When P on O's site in α-Ga2O3 (R-3c) (charge +5, P relaxed off the site, like an interstitial beside a vacancy) is calculated with r²SCAN, the P–O distance for the 2 nearest O atoms among the neighbors of P and of its initial site is 1.54 Å, the longitudinal force constant between P and each of the 2 nearest O atoms neighboring it or its starting site is 34.8 eV/Å², the P–Ga distance for the 2 nearest Ga atoms among the neighbors of P and of its initial site is 2.91 Å, the longitudinal force constant between P and each of the 2 nearest Ga atoms neighboring it or its starting site is 2.6 eV/Å², the P–Ga distance (3rd to 4th nearest Ga among the neighbors of P and of its initial site) is 3.07 Å and the P–Ga stretching force constant for the 3rd to 4th nearest Ga among the neighbors of P and of its initial site is 1.4 eV/Å².